DFT results

monoclinic Rb2Sc2US6 (C2/m)
functional: r2SCAN+rVV10 shifted to the HSE06 gap
static refractive index n(0): 2.14
electronic dielectric constant: 4.57
refractive index n (λ = 589 nm): 2.23
birefringence Δn at long wavelengths: 0.186
589 nm birefringence: 0.246
direct absorption onset at α = 1 μm⁻¹: 2.66 eV

tetragonal CsSrBr2Cl (P4/mbm)
functional: r2SCAN+rVV10 shifted to the HSE06 gap
static refractive index n(0): 1.66
electronic dielectric constant: 2.76
refractive index n (λ = 589 nm): 1.68
birefringence Δn at long wavelengths: 0.004
589 nm birefringence: 0.006
Abbe coefficient: 39